Computed values

When orthorhombic CdO3Sn is calculated with r²SCAN, the shear modulus G is 83 GPa and the elastic modulus is 216 GPa.
We ran perturbation theory (r2SCAN) on Al2O4Zn spinel (space group Fd-3m) and found that its clamped-ion permittivity ε∞ used for AMSET transport calculations is 3.2.
We ran r2SCAN+U, with HSE06's ε∞ on MnNbCl6 (space group R-3) and found that its highest zone-centre vibrational frequency including the LO shift is 361 cm⁻¹ and its largest principal refractive index is 2.03.
We ran r²SCAN on the (310) surface of ZnSc2O4 (space group Fd-3m) and found that its surface energy is 1.48 J/m^2.